Calculated properties

1. MoPtNi₂ in Pnma, Mo_Ni⁰ (site 2 of 2), 32-atom simulation cell, with respect to the elemental phases: DFT-HSE06 (remark: doubtful: it includes the strain energy of another functional's geometry) formation enthalpy 0.3 eV
2. ScRhGaAl4 in P4/mmm, neutral Rh vacancy, 28-atom cell, from the pure elements: DFT-PBEsol formation enthalpy 3.5 eV
3. Ta₂Se₉ in P1̄, V_Se⁰ (site 7 of 9), 44-atom host supercell, Ta-rich regime: rev-vdW-DF2 (remark: doubtful: it includes the strain energy of another functional's geometry) formation enthalpy 0.2 eV
4. Zn₂Ga₂Al₃ in P1̄, V_Al⁰ (next to 6 Al, 3 Ga and 3 Zn), 28-atom simulation cell, with respect to the elemental phases: DFT (LDA) (remark: doubtful: it includes the strain energy of another functional's geometry) formation enthalpy 0.4 eV
5. Mo₂P₃As in Cm, As_P⁰ (next to 1 As and 4 Mo), 36-atom simulation cell, with respect to the elemental phases: DFT-HSE06 (remark: doubtful: it includes the strain energy of another functional's geometry) formation enthalpy 0.7 eV
6. BaMo2F8 in Immm, neutral F vacancy (site 1 of 3), 33-atom cell, from the pure elements: mBEEF (remark: not the ground state; doubtful: it includes the strain energy of another functional's geometry) formation enthalpy 5.6 eV
7. TaPd₉Ga₂ in P4/mmm, V_Ta⁰, 48-atom simulation cell, with respect to the elemental phases: r²SCAN+SOC (remark: doubtful: it includes the strain energy of another functional's geometry) formation enthalpy 3.3 eV
8. AuHf in P4/nmm, Oᵢ⁰, 32-atom simulation cell, with respect to the elemental phases: vdW-DF-cx (remark: doubtful: it includes the strain energy of another functional's geometry) formation enthalpy -5.1 eV
9. Ba₂BiTaO₆ in R3̄, Bi_Ta⁰, 40-atom simulation cell, with respect to the elemental phases: DFT-r2SCAN formation enthalpy 7.7 eV
10. Mg3ScZn8 in P3m1, neutral Sc-on-Mg antisite (next to 1 Mg, 3 Sc and 12 Zn), 36-atom cell, from the pure elements: DFT-r2SCAN formation enthalpy -0.9 eV
11. Sr2Cu4GeAs3 in P-4m2, neutral As interstitial, 30-atom cell, from the pure elements: DFT-HSE06 (remark: doubtful: it includes the strain energy of another functional's geometry) formation enthalpy 3.3 eV
12. Hf6Al2N in Fm-3m, neutral N vacancy, 36-atom cell, from the pure elements: MACE-MPA-0 (machine-learned potential) formation enthalpy 3.3 eV
13. silicon monosulfide, V_S⁰ in a sheet, 48-atom host supercell, Si-rich regime: DFT-r2SCAN formation enthalpy 1.3 eV
14. Cd₃STe₂ in P3m1, V_Te⁰ (site 4 of 4), 48-atom simulation cell, with respect to the elemental phases: DFT-PBEsol formation enthalpy 2.5 eV
15. Ta4WRu3 in I4/mmm, neutral Ru vacancy (14-fold site), 32-atom cell, from the pure elements: DFT-PBEsol formation enthalpy 2.0 eV
16. barium thiosilicate in P2₁/m, V_S⁰ (site 1 of 3), 28-atom simulation cell, with respect to the elemental phases: PET-OMat-S (machine-learned potential) formation enthalpy 2.9 eV